Computed values

According to PET-OMat-S (machine-learned potential), hexagonal niobium ruthenium silicide (NbRuSi) [P-6m2, no. 187] (+2% equibiaxial strain in (10-10)) (remark: without LO-TO splitting) has a top optical phonon of 361 cm-1.
According to PBEsol, tetragonal Sc3ZrCu2 intermetallic [P4/mmm, no. 123] (-1.2% equibiaxial strain in (001)) has a volume of 18.3 Å³/atom.
At the r2SCAN level, tetragonal aluminum gallium nitride (AlGaN2) [P-4m2, no. 115] ((3,3) superlattice) shows a volume of 10.9 Å³/atom.
At the optB86b-vdW level, trigonal titanium tantalum aluminum carbide (Ti3Ta3Al2C4) [P-3m1, no. 164] shows a volume of 13.0 Å³/atom.
According to HSE06+D3, rhombohedral MgTe (magnesium telluride) [R-3m, no. 166] (-1% uniaxial strain parallel to [11-20]) (remark: without LO-TO splitting) has a top optical phonon of 262 cm-1.
According to PBEsol, TiIrCu [Cmcm] (on the lattice of TiCoCu) has a mean distance to the nearest neighbour of 2.466 Å and a mean distance from the Ir site to its 10 nearest neighbours of 2.587 Å.
According to r2SCAN, monoclinic cesium potassium cadmium oxide (CsKCdO2) [C2/m, no. 12] has a calculated smallest direct gap of 1.795 eV.
At the HSE06 level, tetragonal barium aluminum gallium telluride (BaAlGaTe4) [P-42m, no. 111] shows a volume of 35.7 Å³/atom.